Calculated properties

| Formula | Space group | Functional | Remark | Average ε_∞ | Static refractive index n(0) averaged over directions | experiment |
|---|---|---|---|---|---|---|
| ZnO | P3m1, #156 | r2SCAN | doubtful | 4.444 | 2.108 | ZnO (P63mc): electronic permittivity 3.7, refractive index 2.01 (approximate) |
| MgGa2S2Te2 | C2 | r2SCAN | - | 6.278 | 2.506 | - |